Computed values

crystal & system & method & remark & result \\
\hline
clean RuAl(110) surface after uptake of 4.0 F atoms/nm² & 1.00 nm² cell & r²SCAN+rVV10 & a rebuilt layer, which a real surface needn't reach; from a provisional projection; r2SCAN+rVV10's magnetism here may be an artefact & initial mean ICOHP of intact Al–Ru backbonds, surface Al later bonded to 1 added F -1.86 eV; bond-averaged ICOHP for intact back bonds from surface Al with 1 added F to neighboring Ru, after modification -1.88 eV \\
initially bare Ru(0001), after adsorbing 15.9 S per nm² & 0.76 nm² cell & r²SCAN+rVV10 & a rebuilt layer, which a real surface needn't reach; from a provisional projection & avg. ICOHP(Ru–Ru) of intact backbonds before modification (lifted surface Ru bound to 4 added S) -1.50 eV; modified-surface mean ICOHP for the intact backbonds to Ru at a lifted surface Ru atom that binds 4 of the introduced S atoms -0.84 eV \\